Calculated properties

LDA gives Ge on the P site in orthorhombic In4NPAs2 (Pmm2) (1 in 4) (remark: doubtful: it includes the strain energy of another functional's geometry) a substitution energy of 1.20 eV. r2SCAN+SOC predicts that W on the Nb site in hexagonal ZrNbRuC (P-6m2) (1 in 8) (remark: doubtful: it includes the strain energy of another functional's geometry) has a substitution energy of 0.94 eV. rev-vdW-DF2 predicts that Sn on the Ga site in trigonal AgGaP2Se6 (P-31c) (1 in 4) has a substitution energy of 0.45 eV. PBEsol predicts that Mo on the Cr site (6-fold site) in triclinic Cr3AgO8 (P-1) (1 in 9) (remark: doubtful: it relaxed to a cell whose proportions differ from the given one's by over 8%) has a substitution energy of 0.24 eV. r2SCAN+rVV10 gives Mn on the Si site in orthorhombic Ir2Si (Pnma) (1 in 8) a substitution energy of 0.99 eV. PET-OMat-S (machine-learned potential) gives Ag on the Ni site in trigonal ScNi2B (P3212) (1 in 18) a substitution energy of 1.60 eV. HSE06 gives Sn substituting for Mg (12-fold site) in MgB7 (C2/m) (1 in 8) (remark: doubtful: it includes the strain energy of another functional's geometry) a substitution energy of 6.19 eV. MACE-MPA-0 (machine-learned potential) predicts that N substituting for O (site 7 of 7) in CsHS2O7 (P-1) (1 in 28) has a substitution energy of 3.22 eV. r2SCAN predicts that Sn substituting for Bi in SrAgBiSe3 (P21/m) (1 in 4) has a substitution energy of 0.47 eV. PBEsol predicts that Te on the Se site in tetragonal GeSe2 (I-42d) (1 in 32) has a substitution energy of 0.46 eV. PBEsol gives Sc substituting for Sr in Sr3MoO6 (R-3) (1 in 12) a substitution energy of -0.48 eV. MACE-MPA-0 (machine-learned potential) predicts that Hf substituting for Zr in Mg2ZrPt3 (P4/mmm) (1 in 4) has a substitution energy of -0.15 eV. PBEsol predicts that Li substituting for Sn in RhSn2 (I4/mcm) (1 in 16) (remark: doubtful) has a substitution energy of 0.07 eV. HSE06 predicts that S substituting for Se in Au3VSe4 (P-43m) (1 in 16) has a substitution energy of -0.03 eV. HSE06 gives Ti on the Sc site in monoclinic Mg9LaSc2 (C2/m) (1 in 6) a substitution energy of 0.69 eV. r2SCAN predicts that As substituting for Al in delafossite CuAlO2 (R-3m) (1 in 7) has a substitution energy of 7.56 eV.